First-principles data

ordered Cs₀.₅Rb₀.₅VN₂ (space group #216) / DFT-HSE06 (remark: doubtful: the cell and its end members may not have kept one structure) / energy relative to the composition-weighted average of RbVN₂ and CsVN₂ in their I-42d forms -1.613 meV per atom